Within MACE-MPA-0 (machine-learned potential), hexagonal AuAgBa2As2 in P-6m2, hexagonal is found to have a G_Hill of 30.23 GPa, an aggregate Young's modulus Y (VRH) of 74.99 GPa, a C11 of 105.7 GPa, a C12 of 34.52 GPa, a C13 of 24.20 GPa and a C33 of 68.52 GPa. Within PBEsol+D3(BJ), CaF2 in Fm-3m is found to have a G_Hill of 44.78 GPa, an aggregate Young's modulus Y (VRH) of 116.3 GPa, a C11 of 174.7 GPa, a C12 of 56.61 GPa and a C44 of 37.18 GPa. In experiments on it, the shear modulus is 41.8 GPa (fluorite), the Young's modulus is 99 GPa (Kodak Irtran 3), the C11 is 164 GPa (single crystal, 300 K), the C12 is 46 GPa (293 K) and the C44 is 33.8 GPa (cubic, single crystal, 298 K). wurtzite InSb in P63mc was studied in PBE (remark: doubtful), where its G_Hill equals 19.27 GPa, its aggregate Young's modulus Y (VRH) equals 49.26 GPa, its C11 equals 65.70 GPa, its C12 equals 26.44 GPa, its C13 equals 18.32 GPa and its C33 equals 75.38 GPa. Measurements on InSb (F-43m) find a shear modulus of 23 GPa (isotropic average). Measurements on InSb (zincblende, F-43m) find a Young's modulus of 61.9 GPa (isotropic polycrystal average). Within SevenNet-l3i5+D3(BJ) (machine-learned potential), GaAlAsSb in R3m is found to have a G_Hill of 25.52 GPa, an aggregate Young's modulus Y (VRH) of 67.41 GPa, a C11 of 101.4 GPa, a C12 of 47.52 GPa, a C13 of 39.84 GPa and a C33 of 106.8 GPa. Within PBEsol, tetragonal Ti2LaKO6 in P4/mmm, tetragonal is found to have a G_Hill of 113.0 GPa, an aggregate Young's modulus Y (VRH) of 282.9 GPa, a C11 of 333.4 GPa, a C12 of 109.9 GPa and a C13 of 111.9 GPa. Y2HfSiO7 in Cm was studied in MACE-MPA-0 (machine-learned potential), where its G_Hill equals 36.30 GPa and its aggregate Young's modulus Y (VRH) equals 97.73 GPa. cubic Cr2MgTe4 in Fd-3m, cubic (under an applied pressure of 5 GPa) was studied in r2SCAN+rVV10, where its G_Hill equals 19.74 GPa, its aggregate Young's modulus Y (VRH) equals 54.52 GPa, its C11 equals 90.55 GPa, its C12 equals 69.18 GPa, its C44 equals 29.74 GPa and its maximum local spin moment equals 3.227 μ_B. Within PET-OMAD-S (machine-learned potential), orthorhombic WLa2O6 in Ccce, orthorhombic is found to have a G_Hill of 21.47 GPa, an aggregate Young's modulus Y (VRH) of 53.61 GPa, a Poisson's ratio (Voigt–Reuss–Hill average) of 0.248, a polycrystalline longitudinal elastic wave velocity vl of 3.113 km s⁻¹, a S-wave velocity of the polycrystalline material of 1.802 km s⁻¹ and a θD from elastic constants of 238.5 K.